Computed values

When the gas-phase reaction SiMe3(NHEt) → SiMe3(NH2) + C2H4 is calculated with transition-state theory on PBE0-D3(BJ) (remark: not checked against measurements), the log10 k_uni (s⁻¹) in the high-pressure limit at 200 °C is -18.0, the log10 k_uni (s⁻¹) in the high-pressure limit at 300 °C is -12.5 and the log10 k_uni (s⁻¹) in the high-pressure limit at 400 °C is -8.7.

When the aqueous cleavage of the Nb-N bond of NbO(OH)2-NHNbO(OH)2 (a cluster model of the oxidised surface of a nitride of Nb) by HF (3 further explicit waters, etchant at 1 mol/L, a path on which the metal first binds the new group) is calculated with ωB97M-V/C-PCM//B3LYP-D4 (remark: this method missed its lab check; the change with temperature is unreliable; the metal has fewer neighbors than in many solids, so may react far more easily than its film; the metal may hold too few waters; ωB97M-V's barriers on metals are below measured ones; forms with a further bridge, which can be much lower, were left out), the base-10 logarithm of the per-bond Eyring rate in s⁻¹ at 80 °C and an etchant concentration of 1 mol L⁻¹ is 5.6.

When wurtzite AlN with Gd on 16.7% of the cation sites ((0001) film at -1% biaxial strain, one quasi-random Al40Gd8N48 cell, uniform polarization reversal through the layered hexagonal structure) is calculated with HSE06 on r²SCAN+rVV10 geometries (remark: not checked against measurements), the polarisation switching barrier is 486.8 meV per formula unit.

We ran HSE06 on an O atom (bonded to 1 C at 1.29 Å and 1 Si at 1.69 Å with an angle of 140°; bonded to the added C; 1.5 Å into the amorphous SiO2 from the interface at the C face (000-1) of 4H-SiC) at interstitial C (charge +2; 1.0 Å into the amorphous SiO2 from the interface at the C face (000-1) of 4H-SiC) in a stack of SiO2 on the polar faces of 4H-SiC (model 3) (remark: one small model of the interface; atoms move off their sites; a lower structure may be missing) and found that its ground-state O partial charge from intrinsic atomic orbitals is -0.50 e.